Computed values

crystal  symmetry  case  theory  result
Cu2FeI4  I-42m, tetragonal  -  DFT (PBEsol)  density of states within about 0.4 eV of the Fermi energy 0.446 states/eV per atom; max. Γ phonon freq. (computed cell) 208.7 1/cm; largest local spin magnetic moment μ_spin 3.181 μ_B
W4V2CN5  P3m1, trigonal  using the Nb4V2CN5 cell parameters  r2SCAN meta-GGA  density of states within about 0.4 eV of the Fermi energy 0.561 states/eV per atom
Mg2Hg4S3Se3  P2/m, monoclinic  -  EV93  density of states within about 0.4 eV of the Fermi energy 0.227 states/eV per atom
CuAgP  F-43m, cubic  -  HISS  density of states within about 0.4 eV of the Fermi energy 0.349 states/eV per atom; max. Γ phonon freq. (computed cell) 275.6 1/cm; Cu2P–Ag2P mixing energy (Fm-3m endmembers as reference) 80.62 meV/atom